[vdW-DF-C09] TiSi3O8 (P3m1) (remark: doubtful: it includes the strain energy of another functional's geometry): formation energy referenced to the P63/mmc phases of SiO₂ and TiO₂ = 9.193 meV/atom
[DFT (PBEsol)] Ti₃SiO₈ (P3m1) (remark: doubtful: the cell and its end members may not have kept one structure): formation energy referenced to the P63/mmc phases of SiO₂ and TiO₂ = 9.011 meV/atom
[rigid-ion Morse (force field)] titanium orthosilicate (TiSiO₄) (P6₃mc) (remark: doubtful: the cell and its end members may not have kept one structure): formation energy referenced to the P63/mmc phases of SiO₂ and TiO₂ = 11.76 meV/atom